Simulation summary

Crystal, Space group, System, Theory, Remark, Result
YAG garnet, -, substitutional Au on the Y site, DFT-HSE06, -, "distance from the Au atom to its nearest neighbour, O (charge -1) 2.22 Å; displacement of the Au atom from the lattice site (charge -1) 0.11 Å; distance from the Au atom to its nearest neighbour, O (charge -2) 2.47 Å; displacement of the Au atom from the lattice site (charge -2) 0.01 Å"
rutile germanium dioxide, "P4_2/mnm, #136", substitutional Au on the Ge site, DFT-r2SCAN, this charge state isn't settled, "distance from the Au atom to its nearest neighbour, O (charge +1) 1.96 Å; displacement of the Au atom from the lattice site (charge +1) 0.00 Å; distance from the Au atom to its nearest neighbour, O (charge 0) 1.98 Å; displacement of the Au atom from the lattice site (charge 0) 0.00 Å; distance from the Au atom to its nearest neighbour, O (charge -1) 2.06 Å; displacement of the Au atom from the lattice site (charge -1) 0.00 Å"